Simulation summary

GaTi$_{3}$ [I4/mmm, no. 139] | DFT-PBEsol | theoretical density 5.603 g/cc | average nearest-neighbor distance 2.740 Å | a 3.875 Å | c-axis lattice parameter 8.420 Å | mean bond length between the Ti site and its 12 nearest neighbours 2.821 Å
WMo3N4 [P2/m] | DFT-r2SCAN | E$_{form}$ -0.4 eV per atom
Sb2MnFeO6 [R3] | DFT-PBE (remark: not the ground state; doubtful) | spin polarisation in the vicinity of the Fermi level -48.23 %
Ge$_{3}$SnTe$_{4}$ [Cm, no. 8], biaxially strained by -1% in the (001) plane | DFT-r2SCAN | volume per atom 29 Å^3/atom
AlAs$_{6}$Ga$_{5}$ [P3m1, no. 156] | DFT (LDA) | volume per atom 22 Å^3/atom
N$_{4}$Nb$_{2}$TaTi [R3m, no. 160] | revPBE | volume per atom 11 Å^3/atom
CaV2O6 [Fm-3m] | DFT-PBEsol | calculated band-gap energy 0.0 eV
Ge$_{5}$Si$_{9}$ [R3m, no. 160], biaxially strained by +1.5% in the (10$\bar{1}$0) plane | Tersoff (force field) | volume per atom 21 Å^3/atom